CdSnZn2Te4 in I-4, +1.5% uniaxial strain along [001] by r2SCAN+D3(BJ)-ATM -> atomic volume 33.7 Å^3/atom